Within r²SCAN, Li2Cd3O4 in C2/m is found to have a cell volume per atom of 12.3 Å³ per atom. Within r²SCAN+rVV10, RhSSb in P213 is found to have a cell volume per atom of 18.4 Å³ per atom. InSbTe3 in R3m was studied in r²SCAN+rVV10, where its cell volume per atom equals 32.2 Å³ per atom. Within r²SCAN+U, neutral V_Ni in NiO4Ta in I41md (nickel-rich environment) is found to have an energy of formation of 5.31 eV. The (010) surface of F5Sr2 in Ibam was studied in r²SCAN+rVV10, where its surface energy γ equals 0.57 J m⁻². Ca2Fe2GaLaO8 in Pm was studied in HSE, where its enthalpy of formation equals -2.52 eV/atom. F6IrRb2 in P-3m1 was studied in r²SCAN, where its enthalpy of formation equals -2.44 eV/atom. Within r²SCAN+U, CoCu15Mg8O32 in C2/m is found to have an enthalpy of formation of -1.25 eV/atom. The (110) surface of Zr2N in P42/mnm was studied in the study of adsorption in BEEF-vdW (on RPBE's structures), where its BEEF-vdW ensemble uncertainty in the O adsorption energy equals 0.28 eV. Within DFT-LDA, Al2C3V5 in R-3m is found to have a spin-fluctuation repulsion parameter μₛ of 0.22. Within r²SCAN+U+rVV10, Cu8MoO32V7 in P1 is found to have a shear modulus G of 44 GPa and a modulus of elasticity in tension of 113 GPa. The (11-20) surface of perovskite LaN3W was studied in r²SCAN, where its E_vac − E_VBM equals 5.40 eV. Within r²SCAN0, NO28Si7Y8 in Cm is found to have an enthalpy of formation of -3.30 eV/atom. Within r²SCAN, Ru2TaIn in P4/mmm is found to have an enthalpy of formation of -0.41 eV/atom. Within r²SCAN+rVV10, Mg2Ga2Se4S in P-3m1 is found to have an enthalpy of formation of -1.08 eV/atom. The (02-21) surface of Ca2Pd3Cu in R-3m was studied in r²SCAN+rVV10, where its WF equals 3.51 eV.